DFT results

At the DFT-r2SCAN level, an O atom (bonded to 2 Ga and 1 Zn; 2.83 Å from the defect) at an O vacancy holding two H (charge +2; as one H on metal and a hydroxyl; the missing O was bonded to 1 In, 1 Ga and 1 Zn; nearest metals Ga at 1.8 Å, In at 2.4 Å, Zn at 2.5 Å, Zn at 3.0 Å and Ga at 3.6 Å) in am-InGaZnO4 (remark: not checked against measurements; a learned potential made the glass; without the cell's charged background, about 0.2 eV higher per unit of positive charge; with the core hole its sign may differ) shows an initial-state O 1s binding-energy shift (relative to its element's mean in the defect-free film) of 0.08 eV and an initial-state O 1s binding-energy shift (relative to the same atom without the defect) of 0.09 eV.